B2GP-PLYP-D3(BJ)//ωB97X-D3(BJ) gives the gas-phase dissociative ionization e⁻ + Zr(vinyl)Cl3 → Zr(vinyl)Cl2 + Cl⁺ + 2 e⁻ (remark: not checked against measurements) a 0 K thermochemical threshold energy of 17.85 eV. ωB97M-V//ωB97X-D3(BJ) predicts that the gas-phase dissociative electron attachment e⁻ + InHI → InH⁻ + I (remark: not checked against measurements) has a 0 K thermochemical threshold energy of 1.28 eV. ωB97M-V//ωB97X-D3(BJ) predicts that the reaction HfCl2(OH)2(g) + e⁻ → HfCl2(OH)(g) + OH⁻(g) (remark: not checked against measurements) has a 0 K thermochemical threshold energy of 4.04 eV. r²SCAN-D4//ωB97X-D3(BJ) predicts that the gas-phase dissociative ionization e⁻ + BF3(SMe2) → BF2(SMe2)⁺ + F + 2 e⁻ (remark: not checked against measurements) has a 0 K thermochemical threshold energy of 12.40 eV. B2GP-PLYP-D3(BJ)//ωB97X-D3(BJ) gives the gas-phase ion-pair formation e⁻ + BBr3(SMe2) → BBr2(SMe2)⁺ + Br⁻ + e⁻ (remark: not checked against measurements) a 0 K thermochemical threshold energy of 6.28 eV. PBE0-D3(BJ)//ωB97X-D3(BJ) predicts that the gas-phase DEA channel TaF2(OH) + e⁻ → TaF2⁻ + OH (remark: not checked against measurements; a ground state's spin is unsure) has a 0 K thermochemical threshold energy of 4.11 eV. ωB97M-V//ωB97X-D3(BJ) predicts that dissociative electron capture by gaseous LaCl2(NCO) to give LaCl(NCO) + Cl⁻ (remark: not checked against measurements) has a 0 K thermochemical threshold energy of 1.82 eV. PBE0-D3(BJ)//ωB97X-D3(BJ) gives the gas-phase dissociative ionization e⁻ + Ti(NEtMe)2 → Ti(NEtMe) + NEtMe⁺ (rearranged) + 2 e⁻ (remark: not checked against measurements; a ground state's spin is unsure) a 0 K thermochemical threshold energy of 8.73 eV. PBE0-D3(BJ)//ωB97X-D3(BJ) predicts that the gas-phase ion-pair formation e⁻ + BH2(NHMe) → BH2⁻ + NHMe⁺ (rearranged) + e⁻ (remark: not checked against measurements; a ground state's spin is unsure) has a 0 K thermochemical threshold energy of 11.43 eV. r²SCAN-D4//ωB97X-D3(BJ) predicts that the gas-phase DEA reaction e⁻ + HOCH2CH2OH → CH2OH⁻ + CH2OH (parent molecule: ethylene glycol) (remark: not checked against measurements) has a 0 K thermochemical threshold energy of 3.66 eV. PBE0-D3(BJ)//ωB97X-D3(BJ) predicts that the gas-phase ion-pair formation e⁻ + i-C3F7I → CF3CFICF2⁺ + F⁻ + e⁻ (parent molecule: heptafluoro-2-iodopropane) (remark: not checked against measurements) has a 0 K thermochemical threshold energy of 10.06 eV. CCSD(T)//ωB97X-D3(BJ) predicts that the O-loss channel forming MoBr3⁻ in DEA to gaseous MoOBr3 (remark: not checked against measurements; a large triples correction) has a 0 K thermochemical threshold energy of 3.47 eV. B2GP-PLYP-D3(BJ)//ωB97X-D3(BJ) predicts that the gas-phase dissociative electron attachment e⁻ + AlH3(SMe2) → AlH2(SMe2) + H⁻ (remark: not checked against measurements) has a 0 K thermochemical threshold energy of 3.08 eV. PBE0-D3(BJ)//ωB97X-D3(BJ) gives electron-impact ion-pair formation from gas-phase WF3Cl3 giving WF3Cl2⁺ and Cl⁻ (remark: not checked against measurements) a 0 K thermochemical threshold energy of 7.87 eV. ωB97M-V//ωB97X-D3(BJ) predicts that the Cl-loss channel forming In(SiCl3)Cl⁻ in DEA to gaseous In(SiCl3)Cl2 (remark: not checked against measurements) has a 0 K thermochemical threshold energy of 0.58 eV. B2GP-PLYP-D3(BJ)//ωB97X-D3(BJ) gives the gas-phase dissociative electron attachment e⁻ + Sn(OH)(Me-amd) → Sn(Me-amd) + OH⁻ (Me-amd: N,N'-dimethylacetamidinato) (remark: not checked against measurements) a 0 K thermochemical threshold energy of 2.17 eV. ωB97M-V//ωB97X-D3(BJ) predicts that dissociative electron capture by gaseous TiHF to give TiF + H⁻ (remark: not checked against measurements) has a 0 K thermochemical threshold energy of 2.09 eV. B2GP-PLYP-D3(BJ)//ωB97X-D3(BJ) predicts that the gas-phase dissociative ionization e⁻ + ScH(vinyl)2 → Sc(vinyl)2 + H⁺ + 2 e⁻ (remark: not checked against measurements) has a 0 K thermochemical threshold energy of 16.76 eV. r²SCAN-D4//ωB97X-D3(BJ) predicts that I-atom loss on electron ionization of gaseous IrOI (products: IrO⁺ + I + 2 e⁻) (remark: not checked against measurements; a ground state's spin is unsure) has a 0 K thermochemical threshold energy of 12.24 eV. CCSD(T)//ωB97X-D3(BJ) gives the reaction Te(SiH3)(g) + e⁻ → Te⁺(g) + SiH3(g) + 2e⁻ (remark: not checked against measurements) a 0 K thermochemical threshold energy of 11.43 eV. PBE0-D3(BJ)//ωB97X-D3(BJ) gives the gas-phase electron-impact dissociative ionization LuBr + e⁻ → Br⁺ + Lu + 2e⁻ (remark: not checked against measurements; includes a large, rough spin-orbit shift; an atom's spin-orbit lowering may be too small) a 0 K thermochemical threshold energy of 16.59 eV. B2GP-PLYP-D3(BJ)//ωB97X-D3(BJ) gives the gas-phase dissociative electron attachment e⁻ + GeCl3(NEtMe) → GeCl2(NEtMe) + Cl⁻ (remark: not checked against measurements) a 0 K thermochemical threshold energy of 0.25 eV. ωB97M-V//ωB97X-D3(BJ) predicts that the gas-phase dissociative electron attachment e⁻ + CH3CO → CMe + O⁻ (parent molecule: acetyl radical) (remark: not checked against measurements) has a 0 K thermochemical threshold energy of 6.32 eV. ωB97M-V//ωB97X-D3(BJ) predicts that the gas-phase DEA channel Ir(CO)2(NO) + e⁻ → Ir(CO)2⁻ + NO (remark: not checked against measurements) has a 0 K thermochemical threshold energy of 0.07 eV. r²SCAN-D4//ωB97X-D3(BJ) predicts that the gas-phase dissociative electron attachment e⁻ + MoMeF → MoMe + F⁻ (remark: not checked against measurements) has a 0 K thermochemical threshold energy of 1.90 eV. PBE0-D3(BJ)//ωB97X-D3(BJ) gives the gas-phase dissociative electron attachment e⁻ + AlCl2(OiPr) → AlCl(OiPr)⁻ + Cl (remark: not checked against measurements) a 0 K thermochemical threshold energy of 3.03 eV. B2GP-PLYP-D3(BJ)//ωB97X-D3(BJ) predicts that the gas-phase ion-pair formation e⁻ + Sn(vinyl) → Sn⁺ + C2H3⁻ + e⁻ (remark: not checked against measurements) has a 0 K thermochemical threshold energy of 9.15 eV. ωB97M-V//ωB97X-D3(BJ) gives the gas-phase dissociative electron attachment e⁻ + Hnacnac → CH3NHC(CH2)CHC(CH3)NCH3⁻ + H (parent molecule: N,N'-dimethyl-2,4-pentanediimine (enamine)) (remark: not checked against measurements) a 0 K thermochemical threshold energy of 2.45 eV. PBE0-D3(BJ)//ωB97X-D3(BJ) predicts that the gas-phase DI process e⁻ + W(CO)2(NO) → 2e⁻ + W(CO)2⁺ + NO (remark: not checked against measurements; a ground state's spin is unsure) has a 0 K thermochemical threshold energy of 10.72 eV. PBE0-D3(BJ)//ωB97X-D3(BJ) gives the gas-phase dissociative electron attachment e⁻ + SnH2(PMe3) → SnH(PMe3) + H⁻ (remark: not checked against measurements) a 0 K thermochemical threshold energy of 2.00 eV. B2GP-PLYP-D3(BJ)//ωB97X-D3(BJ) gives the gas-phase dissociative electron attachment e⁻ + RuO3F → RuO2F⁻ + O (remark: not checked against measurements) a 0 K thermochemical threshold energy of 0.14 eV. PBE0-D3(BJ)//ωB97X-D3(BJ) predicts that the gas-phase ion-pair formation e⁻ + RuCpMe(CO)2 → RuMe(CO)2⁺ + Cp⁻ + e⁻ (remark: not checked against measurements) has a 0 K thermochemical threshold energy of 9.56 eV.